Calculated properties

| formula | space group | system | method | remark | result |
|---|---|---|---|---|---|
| YbIn3 | - | (111) film, about 8 Å thick, with Ga for the outermost In | LDA+SOC | - | vacuum work function 3.69 eV |
| Br2Ti | C2/m | neutral missing Br atom (site 2 of 2), supercell of 36 atoms, under titanium-rich conditions | HSE06+D3(BJ) | doubtful: it includes the strain energy of another functional's geometry | E_f -0.37 eV |
| FePt8 | I4/mmm | - | HSE06 | - | calculated E_gap 0.00 eV |
| HfSn2GeO8 | Cmmm | - | MACE-MPA-0 (machine-learned potential) | - | bulk elastic modulus 180 GPa |
| AlGa2O6Sc | C2/c | (001) slab, t_film = 10.3 Å | r²SCAN+rVV10 | - | γ_surf 1.73 J m-2 |
| Ni2CuAl | Pmmm | (110) surface, 8.2 Å film | r2SCAN | - | vacuum work function 4.90 eV |
| As2BiSb | R3m | Te at the As position (next to 3 Sb), substituted fraction x = 1/14 | optB86b-vdW | - | density of states within about 0.4 eV of the Fermi energy 0.279 states/eV per atom |
| thortveitite-type Ge2O7Sc2 | C2/m | vanadium at the Ge position, doped with 25% vanadium | r²SCAN+D3(BJ)-ATM | - | net spin magnetisation per cell 1 μ_B; maximum site-projected spin moment 0.791 μ_B |
| Pt3Se8Ta | P-3m1 | S at the Se position (site 2 of 4), substituted fraction x = 1/24 | r2SCAN | - | density of states within about 0.4 eV of the Fermi energy 0.222 states/eV per atom |
| KTlS3 | Cc | Se substituting for S (next to 2 S), 1 in 24 | DD-PBE0 | - | calculated widest band gap in the vicinity of the Fermi level 2.050 eV; calculated ε(lowest unoccupied) − ε(highest occupied) 2.050 eV |
| Co3Ag2PdSb6 | R-3 | - | optB86b-vdW | - | density of states within about 0.4 eV of the Fermi energy 0.657 states/eV per atom |
| Ni5Si | Cmmm | (010) surface, 20.4 Å film | PBEsol | - | ⟨d_NN⟩ 2.403 angstrom; distance between the top and bottom atomic planes of the slab 18.57 angstrom; minimum atomic pair distance r_min 2.365 angstrom |
| AlPdZr2 | P4/mmm | (110) slab, t_film = 8.5 Å | HSE12s | doubtful: it includes the strain energy of another functional's geometry | γ_surf 1.67 J m-2 |
| Cu3VSe2Te2 | Cmm2 | P substituting for Te, 1 in 8 | PBEsol | - | calculated widest band gap in the vicinity of the Fermi level 0.433 eV; calculated ε(lowest unoccupied) − ε(highest occupied) 0.000 eV |
| LaGeI | P-3m1 | sheet, 2 layers | r²SCAN+D3(BJ)-ATM+SOC | doubtful | density of states within about 0.2 eV of the Fermi energy 0.298 states/eV per atom |
| Cs2H6IrK | Fm-3m | (110) slab, t_film = 9.3 Å | LDA | doubtful: it includes the strain energy of another functional's geometry | γ_surf 0.40 J m-2 |
| PtSbSi | Pbca | neutral Sb on the Pt site, 24-atom supercell, referenced to the pure elements | r²SCAN+D3(BJ)+SOC | doubtful: it includes the strain energy of another functional's geometry | E_f 4.16 eV |
| ordered Sc0.75Ga0.25N | C2/m | neutral missing N atom (next to 2 Ga and 4 Sc), 32-site supercell | SCAN+rVV10 | - | calculated widest band gap in the vicinity of the Fermi level 0.440 eV; calculated ε(lowest unoccupied) − ε(highest occupied) 0.000 eV |
| Ga5Mn2Ti | I4/mmm | - | HISS | - | density of states within about 0.2 eV of the Fermi energy 0.193 states/eV per atom; spin polarization near E_F -24.40 %; maximum site-projected spin moment 3.666 μ_B |
| Ge2LaMn6Sn4 | P6/mmm | (10-11) slab, t_film = 8.1 Å | LDA | - | calculated E_gap 0.00 eV |
| Ru2PtCuAl2 | P4/mmm | Zn substituting for Pt, 1 in 4 | HSE06 | - | density of states within about 0.4 eV of the Fermi energy 0.487 states/eV per atom |
| ordered In0.25Ga0.75Se | Pmm2 | neutral missing Se atom (site 1 of 4), 32-site supercell | rVV10 | - | average nearest-neighbor outward relaxation at the defect site 0.091 angstrom; maximum atomic displacement in the host lattice 0.550 angstrom |
| ordered ZnSn0.5Si0.5As2 | I-42m | (100) slab, t_film = 5.7 Å | HSE06 | - | calculated E_gap 0.86 eV |
| Ni5Pt6Si | C2/m | - | PBEsol | doubtful | density of states within about 0.4 eV of the Fermi energy 1.312 states/eV per atom |
| Cr2LaP2 | I4/mmm | (101) slab, t_film = 7.1 Å | r2SCAN | - | calculated E_gap 0.00 eV |
| CaClCs2I3 | Immm | (010) slab, t_film = 15.1 Å | PBEsol | - | CBM depth below vacuum 1.71 eV |
| Nb2Ta6Ti | P-3m1 | (10-10) slab, t_film = 8.0 Å | PBEsol | - | γ_surf 2.80 J m-2 |
| CaO3Si-walstromite | - | Y at the Ca position (site 1 of 3), substituted fraction x = 1/6 | HSE06 | - | calculated widest band gap in the vicinity of the Fermi level 6.179 eV; calculated ε(lowest unoccupied) − ε(highest occupied) 0.000 eV |
| Al5Ni2Ru3 | P2/m | Mn at the Ru position (site 2 of 2), doped with 16.7% manganese | LDA | - | density of states within about 0.4 eV of the Fermi energy 0.418 states/eV per atom; spin polarization near E_F -28.80 %; net spin magnetisation per cell 2.401 μ_B; maximum site-projected spin moment 2.171 μ_B |
| WMoS3Se | Pmc21 | sheet, 3 layers | HISS+SOC | doubtful | ionisation energy 6.28 eV |
| Al4PtRu3 | Pmmm | Si at the Al position (next to 6 Al and 8 Ru), substituted fraction x = 1/16 | PBEsol | - | substitutional energy -0.43 eV |
| BaGa2Pt2 | P4/nmm | - | r²SCAN+D3(BJ)+SOC | - | density of states within about 0.2 eV of the Fermi energy 0.558 states/eV per atom |